formula	space group	system	functional	remark	result
langbeinite-type Cs2Ni2Mo3O12	-	temperature: 300	Boltzmann equation in r²SCAN+U	without scattering by spins	average lattice thermal conductivity at 300 K from the Boltzmann transport equation with r2SCAN+U 0.91 W/(m K); r2SCAN+U BTE phonon thermal conductivity κph in the direction of poorest heat conduction at 300 K 0.91 W/(m K); lattice thermal conductivity anisotropy κ_max/κ_min at 300 K (r2SCAN+U, BTE) 1.00
cubic LiAlCr4O8	F-43m	temperature: 300	Boltzmann equation in r²SCAN+U	without scattering by spins	average lattice thermal conductivity at 300 K from the Boltzmann transport equation with r2SCAN+U 54.42 W/(m K); lattice thermal conductivity along the least conductive direction at 300 K (r2SCAN+U) 54.4 W/(m K); lattice thermal conductivity anisotropy κ_max/κ_min at 300 K (r2SCAN+U, BTE) 1.00
CdMn3In8O16	P-4m2	temperature: 300, grain: 50	Boltzmann equation in r²SCAN+U	without scattering by spins	average lattice thermal conductivity at 300 K from the Boltzmann transport equation with r2SCAN+U 13.95 W/(m K); r2SCAN+U BTE phonon thermal conductivity κph in the direction of poorest heat conduction at 300 K 13.88 W/(m K); lattice thermal conductivity anisotropy κ_max/κ_min at 300 K (r2SCAN+U, BTE) 1.02; average κ_lat (r2SCAN+U, 300 K, grain size 50 nm) 4.2 W/(m K)
cubic CdMn7In16O32	P-43m	temperature: 300, grain: 50	Boltzmann equation in r²SCAN+U	without scattering by spins	average lattice thermal conductivity at 300 K from the Boltzmann transport equation with r2SCAN+U 15.64 W/(m K); r2SCAN+U BTE phonon thermal conductivity κph in the direction of poorest heat conduction at 300 K 15.64 W/(m K); lattice thermal conductivity anisotropy κ_max/κ_min at 300 K (r2SCAN+U, BTE) 1.00; average κ_lat (r2SCAN+U, 300 K, grain size 50 nm) 4.1 W/(m K)
cubic ZnNi3O4	Pm-3m	temperature: 300	Boltzmann equation in r²SCAN+U	without scattering by spins	average lattice thermal conductivity at 300 K from the Boltzmann transport equation with r2SCAN+U 28.82 W/(m K); lattice thermal conductivity along the least conductive direction at 300 K (r2SCAN+U) 28.8 W/(m K); lattice thermal conductivity anisotropy κ_max/κ_min at 300 K (r2SCAN+U, BTE) 1.00
rhombohedral Mg9Ni16O32	R3	temperature: 300	Boltzmann equation in r²SCAN+U	without scattering by spins	average lattice thermal conductivity at 300 K from the Boltzmann transport equation with r2SCAN+U 6.85 W/(m K); r2SCAN+U BTE phonon thermal conductivity κph in the direction of poorest heat conduction at 300 K 6.51 W/(m K); lattice thermal conductivity anisotropy κ_max/κ_min at 300 K (r2SCAN+U, BTE) 1.16
triclinic perovskite BiNiO3	-	temperature: 300	Boltzmann equation in r²SCAN+U	without scattering by spins	average lattice thermal conductivity at 300 K from the Boltzmann transport equation with r2SCAN+U 3.20 W/(m K); r2SCAN+U BTE phonon thermal conductivity κph in the direction of poorest heat conduction at 300 K 2.63 W/(m K); lattice thermal conductivity anisotropy κ_max/κ_min at 300 K (r2SCAN+U, BTE) 1.47
KCuO2	Immm	temperature: 300	Boltzmann equation in r²SCAN+U	-	average lattice thermal conductivity at 300 K from the Boltzmann transport equation with r2SCAN+U 5.92 W/(m K); lattice thermal conductivity along the least conductive direction at 300 K (r2SCAN+U) 2.07 W/(m K); lattice thermal conductivity anisotropy κ_max/κ_min at 300 K (r2SCAN+U) 6.1; mean phonon Γ/ω (r2SCAN+U, 300 K) 2.6 %; relative contribution of phonon coherences to the lattice thermal conductivity at 300 K (BTE, r2SCAN+U) 4.34 %